{"formula": "hexagonal Ti5Si3 (pentatitanium trisilicide)", "sg": "P63/mcm", "case": "interstitial N diffusion, highest TS for [001] diffusion, N–Ti coordination number 3", "xc": "r²SCAN", "shortest N-Ti interatomic distance [Å]": 1.91, "distance between the N atom and the closest Ti site of the perfect lattice [Å]": 1.86, "N jump distance [Å]": 2.56}